Computed values

magnesium lutetium tungsten oxide (Mg2LuWO6) [R3] by r2SCAN meta-GGA => formation energy -2.88 eV/atom
Al2NP [R3m] by SCAN => formation energy -0.84 eV/atom
LiAlSe2 [I-42d] by MACE-MPA-0 (machine-learned potential) => formation energy -1.10 eV/atom
Cd2Hg2Te3S [P1] by mBEEF => formation energy -0.40 eV/atom
Nb-Mo-Ni compound Nb4Mo3Ni2 [P-3m1] by PET-OMat-S (machine-learned potential) => formation energy 0.04 eV/atom
yttrium gallium oxide (Y3GaO6) [R3] by HSE06 hybrid DFT (remark: doubtful: it includes the strain energy of another functional's geometry) => formation energy -3.19 eV/atom
CoCl3 [C2/m] by RPA@r2SCAN => formation energy -0.75 eV/atom
C3H5AuFN [P21/m] by rVV10 => formation energy -0.25 eV/atom
Mg2Cu3ZnO6 [Pm] by r2SCAN meta-GGA (remark: doubtful: it includes the strain energy of another functional's geometry) => formation energy -1.60 eV/atom
W4Se5S3 [Cm] by DFT (PBEsol) (remark: doubtful: it includes the strain energy of another functional's geometry) => formation energy -0.70 eV/atom
Ti2V6C4AsP3 [Cm] by DFT (PBEsol) => formation energy -0.85 eV/atom
Hf-V-Sn compound HfV2Sn3 [Cmcm] by DFT (PBE) => formation energy 0.05 eV/atom
Sb3S4 [R-3m] by HSE06+D3(BJ) (remark: doubtful: it includes the strain energy of another functional's geometry) => formation energy -0.18 eV/atom
calcium indium barium chloride (CaIn2BaCl6) [R3] by HSE06 hybrid DFT => formation energy -1.90 eV/atom
InGaB5Sb7 [R3m] by PET-OMat-S (machine-learned potential) => formation energy 0.39 eV/atom
V3Nb3Ge2Si [P-62m], ferromagnetically ordered by AM05 (remark: doubtful: it includes the strain energy of another functional's geometry) => formation energy -0.53 eV/atom
indium aluminum arsenide (In5AlAs6) [Pm] by vdW-DF (remark: doubtful: it includes the strain energy of another functional's geometry) => formation energy -0.26 eV/atom
Ba2AsBr [R-3m] by rSCAN => formation energy -1.92 eV/atom
Zr-Ni-Cu compound Zr2Ni3Cu3 [R32] by MACE-MPA-0 (machine-learned potential) => formation energy -0.28 eV/atom
Pt5Si [P-62m] by AM05 (remark: doubtful: it includes the strain energy of another functional's geometry) => formation energy -0.19 eV/atom
Ta2Sn3Te10 [P-3m1] by rev-vdW-DF2 => formation energy -0.13 eV/atom
MgMn3SeSTe2 [Cm] by r2SCAN meta-GGA => formation energy -0.89 eV/atom
Pt2Mo-type VNi2 [Immm] by r2SCAN meta-GGA => formation energy -0.23 eV/atom
Sr-Zn-Al compound Sr6ZnAl [Cmmm] by BEEF-vdW => formation energy -0.09 eV/atom
Nb-Sn compound Nb10Sn7 [P-31m] by DFT (PBEsol) => formation energy -0.15 eV/atom
Zr3S4Te2 [P-3m1] by rev-vdW-DF2 => formation energy -1.43 eV/atom
Cu-Ni compound Cu5Ni7 [P3m1] by BLYP (remark: doubtful: it includes the strain energy of another functional's geometry) => formation energy 0.07 eV/atom
VMo3Se7Te [P3m1] by r2SCAN+D3(BJ) => formation energy -0.72 eV/atom
Cs2SnCl4I2 [I4/mmm] by HSE06 hybrid DFT => formation energy -1.43 eV/atom
TaPt3 [I4/mmm] by r2SCAN meta-GGA => formation energy -0.72 eV/atom
niobium cobalt germanide (NbCo4Ge6) [I-42m] by r2SCAN meta-GGA => formation energy -0.05 eV/atom
titanium niobium tungsten carbide (Ti2NbWC3) [Cm] by PET-OMat-S (machine-learned potential) => formation energy -0.64 eV/atom